formula, space group, system, functional, remark, result
"shorted parallel-plate capacitor made of (0001)-oriented WZ Zn0.67Mg0.33O and (001)-oriented, rhodium-terminated RhAl electrodes", -, "thickness 8 cation layers, zigzag-chain ordering of the minority cation, RhAl in the CsCl structure strained to the film's in-plane lattice, single domain, abrupt interfaces", LDA on r²SCAN+rVV10 geometries, not checked against measurements; the electrode is strained by up to 5.8%; a band edge may be pinned at the Fermi level, out-of-plane electric field Ez inside the film (negative if antiparallel to P) 1.5 MV/cm
clean Ag(111) surface with adsorbed CH3CO2H, -, "coverage 0.87 × 10¹⁴ cm⁻², molecular state", r²SCAN+rVV10, this method missed its lab check, "adsorption energy, negative when adsorption is favourable -0.53 eV"
TiSi2, No. 63, "Cl hopping between interstitial positions, via kick-out of Si by Cl, along the fastest diffusion direction, [001]", r²SCAN+rVV10 + harmonic transition-state theory on rescaled r²SCAN geometries and vibrations, "not checked against measurements; one hop wasn't confirmed by a DFT saddle, so a barrier may be higher; most of the impurity would be trapped at vacancies, so a measured diffusivity would be lower; reaching this path from the most stable site may cost more", "log₁₀ D (D in m²/s) at 100 °C -18.4; log₁₀ D (D in m²/s) at 400 °C -12.8; log₁₀ D (D in m²/s) at 800 °C -10.2; diffusion Ea (local Arrhenius slope, 400 °C) 0.94 eV; log₁₀[D₀/(m² s⁻¹)] at 400 °C -5.8"
C-substituted α-PbO2-type TiO2 (1 C_Ti per 16 f.u.), -, "fully relaxed, space group P1", HSE06 on r²SCAN+rVV10 geometries, not checked against measurements; the α-PbO2-type cell's phonons weren't tested, calculated band gap 4.25 eV